With DFT-PBEsol, we obtain for the band of the O-H stretch of OH bonded to Si (one mode per cell) at the reacting site before the step O-SiMe3* + Si2Cl6 → O-Si(SiCl3)Cl2* + SiMe3Cl (earlier: SiMe3(NMe2) binds at O-H and loses NMe2 as HNMe2; SiCl3 = trichlorosilyl) on α-cristobalite SiO₂(101) surface with 4.9 single silanol groups per nm² (1.6 nm² cell) a mean length of the stretching bonds of 0.975 Å.